First-principles data

When rhombohedral BiGaIn2Li4 [R-3m, No. 166] is calculated with MACE-MPA-0 (machine-learned potential) (remark: without LO-TO splitting), the top optical phonon is 310 cm⁻¹. We ran PBE on D03 GaFe3 and found that its density of states within about 0.2 eV of the Fermi level is 0.937 states/eV per atom, its mean Fermi velocity is 2.568 10⁵ m/s, its spin polarisation near the Fermi level is -44.59 % and its largest spin moment on one atom is 2.423 μB. Experimentally, it has an ordered moment of 2.18 μB (for Fe, 298 K, site D). We ran HSE06 on cubic MnRuLa2O6 [Fm-3m, No. 225] and found that its largest spin moment on one atom is 2.440 μB. We ran PBEsol on rhombohedral Ni3MgO4 [R-3m, No. 166] and found that its volume is 8.8 Å³ per atom.